With DFT-PBEsol, we obtain for HgMg2S4Zn in Cm, #8 (same cell size and shape as Cd2HgZnS4) a hole effective mass (harmonic mean over directions) of 0.352 m_0.